r2SCAN predicts that a germanium substitutional on indium (GeIn) (site 3 of 3) in In7Te10 (indium telluride) (R32) (1-in-14 replacement) has a net spin moment of the cell of 1 μB and a largest spin moment on one atom of 0.146 μB. LDA predicts that Na4In4AsP3 (P1) has an electron effective mass of 0.11 m_e. HSE06 predicts that Cd3SSeTe(10-10) (P63mc) (11.3 Å thick) has a calculated band gap of 1.6 eV. PBEsol gives Y4InSe3 (I4/mmm) a bulk modulus of 74 GPa. HSE06 predicts that a niobium substitutional on zirconium (NbZr) in ZrTiPd2Cu2In2 (P-4m2) (1-in-4 replacement) has a density of states within about 0.4 eV of the Fermi level of 0.287 states/eV per atom. rev-vdW-DF2 predicts that a neutral S-on-Pt antisite in SnPtS4 (P3m1) (24-atom cell) has a mean outward shift of the defect site's first shell of neighbours of 0.084 Å and a largest shift of a host atom of 0.108 Å. rVV10 gives As substituting for Se in SbSeCl (P63mc) (1 in 18) a substitution energy of 1.3 eV. r2SCAN gives the (100) surface of Ge5Si (P21) (11.8 Å film, hydrogen-capped) an ionization potential of 5.0 eV. HSE06 gives Ag substituting for Si in chalcopyrite MgSiAs2 (I-42d) (1 in 16) a substitution energy of 3.1 eV. rev-vdW-DF2 gives Se substituting for Te in La6IrTe2 (P31m) (1 in 6) a density of states within about 0.4 eV of the Fermi level of 0.968 states/eV per atom. HSE06 gives Cr2TiNbN4 (chromium titanium niobium nitride) (P1) a density of states within about 0.4 eV of the Fermi level of 0.173 states/eV per atom and a largest spin moment on one atom of 2.484 μB. r2SCAN gives the (10-10) facet of ScOsGe (scandium osmium germanide) (P-62m) (12.0 Å thick) (remark: doubtful: the k-mesh, or the interpolation on it, may be too coarse) a work function of 4.1 eV.